Computed values

According to r²SCAN, wurtzite CdSe (P63mc) with Ga on 6.25% of the Cd sites (1.1×10²¹ cm⁻³) (periodic array of neutral dopants, at the undoped r2SCAN+rVV10 lattice, site symmetry 3m) (remark: not checked against measurements) has a mean nearest-neighbor distance of Ga of 2.516 Å, a shortest nearest-neighbor distance of Ga of 2.511 Å, a longest nearest-neighbor distance of Ga of 2.518 Å, a displacement of Ga from the lattice site of 0.01 Å and a mean nearest-neighbor distance of the replaced atom in the undoped host of 2.642 Å.